{"compound": "Al2VO5", "space_group": "Cmcm, no. 63", "method": "the RPA on the spins' coupling (on r²SCAN+U's orbitals)", "remark": "too small to rank the orders", "energy of antiparallel relative to parallel spins in the random phase approximation [meV per magnetic atom]": 0.0}
{"compound": "Magnéli phase tetravanadium heptoxide", "method": "the RPA on the spins' coupling (on r²SCAN+U's orbitals)", "remark": "too small to rank the orders", "energy of antiparallel relative to parallel spins in the random phase approximation [meV per magnetic atom]": -4}
{"compound": "Ruddlesden-Popper Sr3Fe2O6", "method": "the RPA on the spins' coupling (on r²SCAN+U's orbitals)", "energy of antiparallel relative to parallel spins in the random phase approximation [meV per magnetic atom]": -186}
{"compound": "Cr2TiO5", "space_group": "Cmcm", "method": "the RPA on the spins' coupling (on r²SCAN+U's orbitals)", "remark": "too small to rank the orders", "energy of antiparallel relative to parallel spins in the random phase approximation [meV per magnetic atom]": 4}
{"compound": "MnCrF5", "space_group": "C2/c, no. 15", "method": "the RPA on the spins' coupling (on r²SCAN+U's orbitals)", "remark": "too small to rank the orders", "energy of antiparallel relative to parallel spins in the random phase approximation [meV per magnetic atom]": -2}
{"compound": "BiFeO3 (bismuth ferrite)", "space_group": "P4mm, no. 99", "method": "the RPA on the spins' coupling (on r²SCAN+U's orbitals)", "energy of antiparallel relative to parallel spins in the random phase approximation [meV per magnetic atom]": -133, "single-anion-mediated magnetic coupling from the RPA [meV]": -33.2}
{"compound": "CaNiSi2O6 clinopyroxene", "method": "the RPA on the spins' coupling (on r²SCAN+U's orbitals)", "remark": "too small to rank the orders", "energy of antiparallel relative to parallel spins in the random phase approximation [meV per magnetic atom]": -1}
{"compound": "Fe2TiO5 (ferric titanate)", "space_group": "Cmcm, no. 63", "method": "the RPA on the spins' coupling (on r²SCAN+U's orbitals)", "energy of antiparallel relative to parallel spins in the random phase approximation [meV per magnetic atom]": -113}